Relaxed structures from a DFT study of In on Hf's site near the interface of amorphous HfO2 on amorphous InGaZn4O7

They can include metastable forms and reference structures, such as a clean host or a free molecule. Learned potentials proposed many of the starting structures, and made any amorphous part.

A periodic cell (Ga11Hf39In12O157Zn44, charge -1), relaxed in HSE06:
263
Lattice="11 0 0 0 11 0 0 0 26.5684" pbc="T T T"
O 4.354 8.557 0.108
O 2.888 6.434 0.635
O 10.9 7.111 0.576
In 1.551 2.489 0.731
O 6.722 8.959 0.942
O 9.687 9.506 0.914
Zn 7.303 7.098 1.135
Zn 0.174 10.761 1.094
O 6.145 5.525 1.334
Zn 5.87 1.75 1.372
O 1.272 4.416 1.381
Zn 2.825 8.33 1.431
O 5.124 10.94 1.545
In 7.942 10.506 1.566
O 1.81 9.89 1.669
Zn 4.393 6.031 1.95
O 10.887 1.588 1.993
Zn 3.29 0.031 2.179
Zn 10.148 7.931 2.202
O 7.827 1.415 2.299
O 2.644 1.866 2.407
Zn 5.501 9.142 2.541
O 5.448 3.161 2.609
Ga 9.322 2.342 2.733
O 8.902 4.104 2.688
Zn 6.927 4.337 2.695
O 8.415 7.226 2.798
O 4.203 7.785 2.88
Zn 1.466 5.127 3.124
O 3.445 5.386 3.578
O 7.032 9.942 3.591
Zn 0.998 1.831 3.658
In 3.748 3.189 3.694
O 0.126 6.465 3.663
O 10.25 9.138 3.943
O 3.981 10.576 4.04
In 9.046 5.681 4.118
Zn 5.776 0.22 4.411
O 1.731 3.504 4.388
Zn 8.198 8.653 4.425
O 9.965 1.863 4.486
O 7.094 4.866 4.623
Ga 3.596 7.003 4.608
O 2.184 8.331 4.611
Zn 10.136 10.931 4.711
Ga 0.405 7.916 4.775
O 5.006 2.072 5.048
O 1.275 0.296 5.079
Ga 2.724 10.013 5.176
Zn 6.364 3.355 5.488
O 8.279 7.177 5.674
O 5.035 7.37 5.7
Zn 1.053 4.665 5.855
O 10.046 4.941 5.854
Zn 9.572 3.038 6.074
Zn 6.521 6.141 6.069
O 8.896 10.421 6.111
O 2.39 6.066 6.208
O 5.995 10.834 6.407
Ga 1.196 1.335 6.631
O 0.091 7.919 6.585
O 7.77 2.412 6.737
Zn 4.676 1.308 6.78
Zn 5.307 8.946 6.819
Ga 7.673 0.499 6.944
O 0.483 2.984 6.902
O 5.37 4.507 6.896
O 3.27 9.487 6.901
In 9.466 6.553 7.312
Zn 10.178 9.563 7.345
O 2.857 1.115 7.398
Zn 3.72 5.324 7.457
Zn 2.012 7.681 7.538
O 0.122 0.289 7.705
O 7.642 5.529 7.997
In 6.59 3.674 8.43
O 6.273 8.334 8.418
O 5.243 2.036 8.516
Ga 2.676 10.462 8.494
Zn 0.648 3.892 8.69
O 10.692 5.579 8.717
O 9.363 8.402 8.732
O 7.689 0.259 8.753
O 3.493 6.89 8.762
O 2.608 4.161 8.91
O 1.464 9.102 8.867
Zn 3.329 2.374 9.212
Ga 0.266 0.935 9.432
Zn 5.755 0.532 9.609
In 6.756 6.498 9.604
O 4.197 10.254 9.635
Zn 4.572 8.314 9.675
O 2.065 0.808 9.824
O 10.689 2.602 9.792
In 7.687 9.357 9.828
O 5.369 4.945 10.052
In 10.887 8.954 10.248
Zn 8.279 1.367 10.434
O 7.376 3.139 10.405
In 3.313 5.561 10.414
Ga 10.297 5.937 10.446
O 10.12 10.91 10.379
O 8.459 6.121 10.864
O 6.235 8.043 10.922
O 0.514 7.164 11.044
O 6.927 0.025 11.101
O 4.074 2.148 11.056
Zn 5.578 3.395 11.375
O 8.983 8.891 11.486
In 3.356 0.038 11.555
Zn 8.46 4.281 11.62
O 3.753 7.331 11.578
O 10.482 4.576 11.692
Zn 10.769 2.637 11.753
O 1.603 9.921 11.961
O 2.439 4.744 12.143
Zn 2.035 8.053 12.093
O 9.098 1.617 12.306
Zn 9.469 10.64 12.253
Zn 2.758 2.74 12.397
Zn 8.308 7.402 12.518
Ga 5.188 8.019 12.587
O 4.773 9.82 12.605
O 1.049 1.899 12.945
Zn 6.432 10.828 12.961
Zn 0.595 5.487 13.058
O 5.175 4.028 13.207
O 6.553 7.034 13.406
O 3.749 0.977 13.473
O 8.209 4.114 13.537
O 1.466 7.158 13.701
Zn 1.07 10.888 13.7
O 6.567 1.64 13.821
Zn 3.508 5.006 13.804
Ga 8.294 2.292 13.885
O 9.564 6.667 13.87
O 10.224 9.976 13.892
Zn 6.531 5.107 13.979
Zn 10.767 8.117 14.313
O 7.22 9.603 14.288
O 2.956 3.183 14.407
O 10.945 4.292 14.597
O 4.531 8.157 14.616
Zn 4.098 10.282 14.588
Hf 4.826 2.24 14.71
O 2.227 9.739 14.895
Hf 1.119 2.698 14.986
O 9.322 1.536 15.2
Hf 9.291 5.251 15.337
Hf 2.591 7.721 15.389
Hf 8.788 10.331 15.412
O 3.084 5.766 15.52
Hf 6.557 7.868 15.51
O 0.977 0.849 15.55
O 7.298 5.922 15.607
O 4.788 0.691 16.029
O 5.079 3.776 16.082
O 0.657 7.89 16.105
O 8.495 8.36 16.14
O 8.147 3.757 16.191
O 7.56 0.447 16.584
O 10.307 9.975 16.64
O 1.817 3.337 16.768
Hf 1.359 10.278 16.858
O 5.422 6.589 16.998
O 5.877 9.121 16.969
O 9.828 6.017 17.108
O 2.952 8.749 17.146
Hf 3.393 4.626 17.214
Hf 8.72 2.1 17.251
Hf 6.62 4.744 17.402
Hf 10.16 8.018 17.489
Hf 5.859 0.092 17.684
O 10.223 3.488 17.916
O 1.947 0.738 18.02
Hf 4.519 7.933 18.161
O 10.136 1.019 18.294
O 7.28 2.935 18.384
O 3.014 6.254 18.408
Hf 0.895 2.329 18.489
O 4.939 4.319 18.541
O 0.511 9.278 18.578
O 7.722 5.873 18.763
O 8.818 8.674 18.96
O 4.762 9.873 18.961
O 7.492 0.375 19.06
O 2.438 3.774 19.081
O 5.056 1.481 19.172
Hf 9.643 5.093 19.16
O 0.231 6.773 19.312
Hf 9.317 10.665 19.614
O 5.619 7.42 19.845
Hf 4.197 3.189 20.088
Hf 1.829 5.596 20.103
O 0.18 4.372 20.341
Hf 7.679 7.619 20.265
O 0.693 1.822 20.42
Hf 7.272 2.055 20.427
O 8.767 3.638 20.398
Hf 1.07 8.747 20.388
O 2.42 10.261 20.596
Hf 4.363 10.973 20.553
O 2.662 7.479 20.826
O 9.049 1.185 20.917
O 9.007 6.349 20.968
O 10.854 10.278 20.993
O 5.896 3.48 21.09
O 3.351 1.65 21.172
O 3.358 4.753 21.314
O 8.323 9.527 21.302
O 6.165 0.512 21.416
Hf 10.247 2.814 21.516
Hf 4.67 7.393 21.701
Hf 1.588 0.68 21.87
O 4.741 9.435 21.869
O 10.947 7.952 22.06
O 6.729 7.933 22.155
O 1.221 5.789 22.348
Hf 6.629 9.991 22.645
O 7.596 2.465 22.701
O 1.34 2.922 22.71
O 5.643 5.892 22.653
Hf 9.931 6.137 22.756
Hf 9.944 9.867 22.842
O 10.794 0.923 22.955
Hf 6.356 4.053 23.033
O 10.085 4.129 23.034
O 1.482 9.653 22.991
Hf 2.571 4.35 23.173
O 3.602 7.435 23.418
Hf 1.571 7.604 23.398
O 4.434 3.428 23.584
O 8.07 5.447 23.574
O 8.258 10.768 23.626
O 2.577 0.795 23.688
O 8.93 8.013 23.694
Hf 7.005 7.09 24.149
O 5.653 0.587 24.256
O 6.095 8.931 24.49
Hf 7.632 1.452 24.595
In 0.306 2.337 24.552
O 10.981 6.765 24.564
Hf 4.029 1.803 24.835
O 2.368 5.68 24.757
O 10.693 9.704 24.793
Zn 9.01 4.069 24.867
Hf 1.812 10.382 24.944
O 6.997 3.492 24.993
O 9.36 2.09 25.181
O 2.292 2.96 25.332
O 5.542 6.091 25.281
O 2.082 8.39 25.263
Hf 3.831 7.106 25.466
O 10.806 4.204 25.691
Hf 9.833 8.118 25.686
O 3.602 10.988 25.838
O 8.123 7.106 25.932
O 0.884 0.812 26.11
Hf 5.496 10.15 26.083
O 7.159 0.412 26.35
Zn 5.801 4.358 26.308
Hf 0.99 5.63 26.335
O 4.89 2.62 26.446

A periodic cell (Ga11Hf40In11O157Zn44), relaxed in r2SCAN:
263
Lattice="11 0 0 0 11 0 0 0 26.5684" pbc="T T T"
O 4.399 8.568 0.111
In 2.413 2.646 0.542
O 2.911 6.439 0.628
O 10.91 7.096 0.613
O 6.758 9.002 0.933
O 9.671 9.53 0.909
Zn 0.115 10.91 1.004
Zn 7.3 7.113 1.142
O 1.842 9.966 1.194
O 1.426 4.332 1.291
O 6.124 5.545 1.311
Zn 5.798 1.733 1.382
Zn 2.816 8.342 1.385
O 5.079 10.927 1.548
In 7.962 10.549 1.653
Zn 4.379 6.009 1.976
Zn 10.1 7.966 2.21
Zn 3.238 10.957 2.161
O 10.515 1.165 2.341
O 2.61 1.807 2.419
O 5.266 3.258 2.435
O 7.558 1.405 2.526
Zn 5.506 9.099 2.539
O 8.822 4.047 2.699
Zn 6.846 4.316 2.686
O 8.392 7.212 2.777
O 4.151 7.796 2.843
Ga 9.118 2.272 2.966
Zn 1.423 5.094 3.053
Zn 0.911 1.854 3.516
O 3.396 5.39 3.586
O 0.114 6.419 3.646
O 7.003 9.888 3.598
In 3.695 3.195 3.747
O 10.236 9.117 3.927
O 3.944 10.595 4.006
In 8.99 5.679 4.109
Zn 5.782 0.269 4.304
O 1.637 3.487 4.338
O 2.149 8.36 4.544
O 7.012 4.879 4.593
Ga 3.543 7.015 4.608
Zn 8.206 8.741 4.569
Zn 10.157 10.961 4.63
O 9.815 1.908 4.688
Ga 0.384 7.888 4.754
O 1.236 0.316 5.028
O 5.016 2.09 4.998
Ga 2.69 10.038 5.163
Zn 6.359 3.37 5.518
O 8.231 7.178 5.681
O 5.01 7.39 5.663
Zn 1.008 4.698 5.822
O 10.008 4.982 5.868
O 8.871 10.365 6.045
Zn 6.48 6.154 6.077
Zn 9.527 3.109 6.2
O 2.369 6.091 6.205
O 5.992 10.862 6.328
Ga 1.141 1.38 6.567
O 0.08 7.919 6.564
Zn 4.651 1.296 6.733
Zn 5.344 8.994 6.694
O 7.715 2.436 6.784
Ga 7.681 0.497 6.897
O 0.489 3.046 6.912
O 5.327 4.527 6.885
O 3.269 9.481 6.865
O 2.818 1.123 7.328
In 9.443 6.581 7.329
Zn 10.2 9.581 7.331
Zn 3.672 5.31 7.47
Zn 1.97 7.684 7.53
O 0.047 0.351 7.654
O 7.622 5.513 7.983
O 6.325 8.35 8.305
In 6.551 3.654 8.431
Ga 2.651 10.486 8.435
O 5.188 2.019 8.48
O 7.683 0.268 8.716
Zn 0.65 3.914 8.703
O 10.689 5.596 8.728
O 9.388 8.414 8.725
O 3.457 6.917 8.817
O 1.416 9.136 8.794
O 2.61 4.171 8.887
Zn 3.302 2.373 9.199
Ga 0.226 0.954 9.397
Zn 4.624 8.369 9.41
Zn 5.74 0.547 9.589
In 6.737 6.467 9.599
O 4.179 10.264 9.569
O 2.035 0.81 9.79
O 10.67 2.625 9.791
In 7.694 9.354 9.775
O 5.34 4.908 10.038
In 10.931 8.966 10.29
Zn 8.264 1.356 10.417
O 7.355 3.121 10.41
In 3.289 5.539 10.447
O 10.099 10.913 10.365
Ga 10.286 5.933 10.464
O 6.054 8.02 10.821
O 8.433 6.135 10.878
O 4.067 2.114 11.04
O 6.892 0.002 11.073
O 0.534 7.142 11.067
Zn 5.569 3.37 11.382
In 3.334 0.006 11.52
O 8.936 8.888 11.48
Zn 8.419 4.276 11.626
O 10.423 4.565 11.714
Zn 10.766 2.633 11.752
O 1.589 9.827 11.91
O 2.299 4.627 12.086
O 3.71 6.94 12.053
Zn 2.059 7.985 12.169
Zn 9.425 10.641 12.239
O 9.078 1.611 12.29
Zn 2.739 2.69 12.383
Zn 8.322 7.404 12.543
Ga 5.177 7.966 12.542
O 4.721 9.752 12.569
O 1.024 1.835 12.945
Zn 6.38 10.802 12.934
Zn 0.57 5.459 13.063
O 5.151 4.037 13.185
O 6.555 7.052 13.398
O 3.732 0.939 13.47
O 8.185 4.118 13.551
Zn 3.476 5.116 13.653
Zn 1.052 10.875 13.685
O 6.538 1.631 13.785
O 1.402 7.125 13.771
Ga 8.27 2.287 13.867
O 9.551 6.674 13.89
O 10.214 9.976 13.868
Zn 6.496 5.113 13.974
Zn 10.755 8.128 14.341
O 7.183 9.611 14.273
O 2.958 3.21 14.368
O 10.932 4.277 14.613
Zn 4.083 10.267 14.597
Hf 4.806 2.248 14.694
O 4.525 8.221 14.727
O 2.187 9.728 14.882
Hf 1.137 2.702 14.971
O 9.312 1.535 15.183
Hf 9.283 5.25 15.342
Hf 2.585 7.714 15.422
Hf 8.757 10.354 15.371
O 3.116 5.762 15.479
Hf 6.524 7.871 15.511
O 0.982 0.864 15.581
O 7.279 5.92 15.602
O 4.773 0.703 16.038
O 5.105 3.767 16.087
O 8.468 8.375 16.133
O 8.159 3.76 16.217
O 0.65 7.931 16.164
O 7.537 0.47 16.557
O 10.268 10.003 16.61
O 1.849 3.33 16.765
Hf 1.326 10.281 16.858
O 5.42 6.583 17.022
O 5.89 9.126 17.002
O 9.815 6.036 17.121
Hf 8.731 2.082 17.248
Hf 3.418 4.628 17.179
O 2.917 8.765 17.193
Hf 6.626 4.747 17.404
Hf 10.093 8.056 17.467
Hf 5.857 0.097 17.678
O 10.244 3.5 17.944
O 1.974 0.708 18.047
Hf 4.514 7.948 18.172
O 10.17 1.028 18.286
O 7.299 2.935 18.397
O 3.012 6.245 18.387
Hf 0.932 2.315 18.474
O 4.952 4.318 18.553
O 0.362 9.38 18.639
O 7.733 5.881 18.805
O 7.548 0.372 19.034
O 8.775 8.675 18.973
O 4.756 9.883 18.977
O 2.45 3.76 19.103
O 5.082 1.487 19.2
Hf 9.67 5.094 19.161
O 0.278 6.819 19.349
Hf 9.386 10.65 19.614
O 5.625 7.419 19.847
Hf 4.221 3.195 20.101
Hf 1.868 5.601 20.092
Hf 7.691 7.577 20.262
O 0.719 1.824 20.426
Hf 7.301 2.046 20.388
O 8.769 3.663 20.419
O 0.189 4.409 20.381
Hf 1.06 8.723 20.377
O 2.436 10.24 20.65
Hf 4.385 10.966 20.577
O 2.692 7.489 20.819
O 9.081 1.194 20.903
O 9.046 6.349 21.017
O 5.938 3.467 21.102
O 10.909 10.308 21.065
O 3.382 1.64 21.246
O 3.405 4.79 21.314
O 8.4 9.55 21.349
O 6.218 0.513 21.41
Hf 10.258 2.822 21.502
Hf 4.699 7.395 21.699
Hf 1.587 0.675 21.877
O 4.788 9.443 21.895
O 10.993 7.968 22.082
O 6.774 7.94 22.153
O 1.233 5.8 22.386
O 5.71 5.897 22.638
Hf 6.709 9.995 22.629
O 1.353 2.963 22.698
O 7.677 2.48 22.762
Hf 10.017 6.107 22.769
Hf 9.995 9.859 22.898
O 10.798 1.023 23.026
Hf 6.41 4.056 23.027
O 10.146 4.053 23.113
O 1.457 9.702 23.125
Hf 2.613 4.379 23.193
O 3.647 7.467 23.427
Hf 1.616 7.634 23.432
O 4.504 3.43 23.525
O 8.133 5.421 23.635
O 8.98 8.035 23.717
O 8.307 10.768 23.69
O 2.478 0.85 23.768
Hf 7.046 7.097 24.142
O 5.731 0.608 24.202
Hf 0.357 2.429 24.547
O 6.157 8.944 24.504
Hf 7.699 1.467 24.613
Hf 4.095 1.73 24.617
O 0.009 6.79 24.588
O 2.397 5.74 24.757
Zn 8.995 4.112 24.922
O 10.692 9.786 24.919
O 2.318 3.129 25.057
O 6.934 3.443 25.072
Hf 1.81 10.385 25.114
O 9.443 2.128 25.203
O 5.571 6.074 25.254
O 2.106 8.382 25.306
Hf 3.884 7.117 25.469
O 10.873 4.205 25.617
Hf 9.841 8.134 25.734
O 3.686 0.007 25.775
O 8.134 7.105 25.945
O 0.977 1.091 26.111
Hf 5.55 10.145 26.104
Zn 5.745 4.354 26.33
Hf 1.028 5.655 26.338
O 7.12 0.552 26.434
O 4.537 2.64 26.441
